Computed values

When Sr2PtSn6 (P-3m1) is calculated with DFT-r2SCAN, the ε1 at 633 nm is -4.6 and the optical dielectric constant (imaginary part, 633 nm) is 21.
When Fe2TiSb (Fm-3m) is calculated with DFT-r2SCAN, the ε1 at 633 nm is 10 and the optical dielectric constant (imaginary part, 633 nm) is 20.